## Ni3Sb (space group Pmmn), (100) slab, 8.4 Å slab
DFT-PBEsol results
work function φ: 4.78 eV

## PbSi7 (space group R3m), (11-20) slab, 9.9 Å slab
DFT-PBEsol results
E_surf: 1.16 J m⁻²

## PtSnS2Se2 (space group P2/m), sheet, 2-layer-thick film
r2SCAN+rVV10 results
ionization potential (IP): 6.17 eV

## ordered CdS0.5Se0.5 (space group Pmn21), (100) slab, 6.2 Å slab
HSE06@PBE results
calculated band gap Eg: 2.81 eV